According to r2SCAN+D4, a two-dimensional crystal of Br₃Sb [R-3] (3-layer) has an ionization potential of 6.91 eV.

At the revTPSS level, the (100) surface of MgZnO₂ (magnesium zinc oxide) [Pmmn] (7.6 Å slab) shows an ionization potential of 4.79 eV.

According to r2SCAN meta-GGA, a two-dimensional crystal of Ga₅InSeTe₅ (remark: doubtful) has an ionization potential of 5.50 eV.

At the vdW-DF2 level, the (110) chalcopyrite GaLiSe₂ surface (4.2 Å slab) shows an ionization potential of 6.11 eV.